Calculated properties

2H-aluminium nitride, nearest-neighbor Vac_N–Ca_Al pair, charge -1, spin 1/2, about C1 symmetry, nucleus: Al with 4 N at 1.89 to 1.91 Å, 3.02 Å from the atom with the most spin | PBEsol on HSE06 geometries (remark: the isotropic part lacks core polarization) | isotropic ²⁷Al hyperfine coupling a 14.4 MHz | axial ²⁷Al hyperfine coupling b (A∥ = a + 2b) 1.20 MHz